Calculated properties

| Compound | Space group | Case | Method | Remark | Result |
|---|---|---|---|---|---|
| wurtzite AlN | P63mc | Sr replacing Al (Sr_Al), charge +1, spin 1, about Cs symmetry, nucleus: Al with 4 N at 1.85 to 1.90 Å, 1.9 Å from the atom with the most spin, mean of 4 alike | DFT-HSE06 | - | ²⁷Al nuclear quadrupole coupling constant (NQCC) 6.55 MHz; asymmetry parameter of the electric-field-gradient (EFG) tensor 0.81; spin density integrated over the atom's Voronoi cell -0.005 electrons; spin-up minus spin-down s occupation in the atom's PAW sphere -0.003 electrons; p-projected spin magnetization within the atom's PAW sphere -0.006 electrons; integrated d spin density inside the atomic PAW sphere 0.003 electrons |
| α-Al2O3 | R-3c | interstitial Ta, charge +2, spin 1/2, about Ci symmetry, nucleus: Al with 6 O at 1.80 to 2.01 Å, 2.9 Å from the atom with the most spin, mean of 2 alike | DD-PBE0 on HSE06 geometries | this charge is never the stable one; the sign means little, as η is near 1 | ²⁷Al nuclear quadrupole coupling constant (NQCC) -3.34 MHz |